Simulation summary

At the HSE06 on r2SCAN geometries level, SnO2 (P42/mnm) at a substitutional Ge doping level of 8.6×10²⁰/cm³ (3.12% of Sn positions) (periodic array of neutral dopants, at the undoped r2SCAN lattice, no spin-orbit coupling) (remark: this method missed its lab check) shows a calculated shift in bandgap energy from the undoped to the doped crystal (host-like band edges) of -0.102 eV.
At the HSE06 on r2SCAN geometries level, an O atom (bonded to 1 In, 1 Ga and 1 Zn; 2.44 Å from the defect) at an O vacancy holding two H (charge 0; as two H on metals; the missing O was bonded to 1 In, 1 Ga and 1 Zn; nearest metals Ga at 1.9 Å, Zn at 2.3 Å, In at 2.5 Å, Ga at 2.8 Å and Ga at 3.1 Å) in amorphous InGaZnO4 (a-InGaZnO4) (remark: such values missed their lab check; a learned potential made the glass; includes a lasting rearrangement of the glass) shows an electric quadrupole coupling constant C_Q of the O-17 nucleus of 5.15 MHz.
At the HISS level, (O2)_i in amorphous In–Ga–Zn–O (In:Ga:Zn = 2:3:1) (at a site beside a void where it rests at charge 0 as a triplet O2 molecule, with O bonded to no metal, and O bonded to no metal, Fermi level at the conduction band minimum, against O2 gas) (remark: a learned potential made the glass; not checked against measurements, and a related check on crystals missed; without dispersion; one site in one model) shows an energy required to form the defect in charge state 0 of 1.11 eV, an energy required to form the defect in charge state -1 of 0.28 eV and an energy required to form the defect in charge state -2 of -1.40 eV.
According to r2SCAN+rVV10, wz-ZnO with a cation-site Cd concentration of 25% (stress-free, one quasi-random Zn36Cd12O48 cell) has a mean BEC of Zn perpendicular to c of 2.14 e, an average Born effective charge of Zn, ∥ c of 2.16 e, a mean BEC of Cd perpendicular to c of 2.23 e, an average Born effective charge of Cd, ∥ c of 2.28 e, a mean BEC of O perpendicular to c of -2.16 e and an average Born effective charge of O, ∥ c of -2.19 e.
According to scalar-relativistic ωB97M-V, an isolated system of one neutral hydrogen atom and one neutral helium atom (lowest electronic state found, relative to the separate atoms) (remark: not checked against measurements) has an interatomic potential energy U(r) at r = 0.9 Å of 2.582 eV, an interatomic potential energy U(r) at r = 1 Å of 1.971 eV, an interatomic potential energy U(r) at r = 1.1 Å of 1.507 eV, an interatomic potential energy U(r) at r = 1.2 Å of 1.152 eV, an interatomic potential energy U(r) at r = 1.3 Å of 0.881 eV and an interatomic potential energy U(r) at r = 1.4 Å of 0.674 eV.
At the B2GP-PLYP-D3(BJ)//ωB97X-D3(BJ) level, the gas-phase dissociative electron attachment e⁻ + MoCp(CO)3 → Mo(CO)3 + Cp⁻ (remark: not checked against measurements) shows a thermodynamic threshold energy at 0 K of 2.21 eV.
At the rev-vdW-DF2 level, Mg in place of one Ru atom 2.1 Å below the Ru(0001) surface (remark: this method missed its lab check on pure metals) shows a formation energy of substitutional Mg on the Ru site (referenced to the elemental solids) of 0.55 eV and an energy of the impurity at this site relative to the same kind of site 4.2 Å deep (negative means more stable here) of -0.11 eV.
According to ωB97M-V//r2SCAN+rVV10, an inhibitor layer of (dimethylamino)dimethyl(3,3,3-trifluoropropyl)silane (bound by SiMe2(C2H4CF3)(NMe2) + H* → SiC5H10F3* + C2H7N) on methylated amorphous SiO2 (a model of SiOCH), with 2.8 Si-CH3 and 1.4 OH per nm² (1.45 nm² cell) (remark: r2SCAN+rVV10 missed its lab check on layers' densities and losses; another form might fill its gaps; one patch of a glass that a learned potential made; the slab may have a lower form) has a reaction energy per added molecule from 0 to 0.7 per nm² of -1.26 eV and a reaction energy per added molecule from 0.7 to 1.4 per nm² of 0.15 eV.
According to ωB97M(2)//PBE0-D3(BJ), the gas-phase reaction TiCl(OMe)3 → TiCl(OMe)2 + OMe (remark: not checked against measurements) has a bond dissociation energy at 298 K (as an enthalpy) of 394.4 kJ/mol.
According to r2SCAN+rVV10//rev-vdW-DF2, Al(CH3)2ClI* + TiI3* -> Ti(CH3)I3* + Al(CH3)ClI* on γ-TiAl(110) with Al termination (remark: this method puts whole depositions too far uphill; the slab's lower magnetic state isn't used) has a Δ_rE for separately adsorbed species of -0.53 eV.
According to LDA, cation-anion co-doped m-ZrO2 (P21/c), Y on 12.5% of cation sites, F on 6.25% of anion sites (stress-free, one quasi-random Zr28Y4O60F4 cell) (remark: not checked against measurements) has a shortest pseudocubic lattice parameter of 5.146 Å, a middle pseudocubic lattice parameter of 5.194 Å and a longest pseudocubic lattice parameter of 5.288 Å.
At the r²SCAN level, an O vacancy in a stack of orthorhombic Hf0.5Zr0.5O2 between TiN(111) electrodes with 5.6 more O per nm² (4.0 Å from the electrode's outer plane at interface 2, in the orthorhombic Hf0.5Zr0.5O2, at a site bonded to 2 Hf + 2 Zr, 6.3×10¹³ per cm²) (remark: one site in one model) shows an electrons donated by the defect to the electrode (Bader) of 0.00 and a shortest Zr-Hf distance across the vacancy of 3.38 Å.